Simulation summary

Compound & System & Method & Remark & Energy of the transition state less that on the clean surface, both relative to the gas [eV] \\
\hline
the reaction Rh(EtCp)(chd)* → Rh(cyclo[C(CHCH3)CHCHCHCH])(chd)* + H* on Rh(111) precovered with 5.7 NH per nm² & 1.57 nm² cell, chd: 1,3-cyclohexadiene & optB88-vdW//rev-vdW-DF2 & the same calculation in rev-vdW-DF2 missed its lab check on clean surfaces' barriers; the barrier may be too high, as the path starts above the reactants' lowest state; it binds differently on the clean surface & 1.34 \\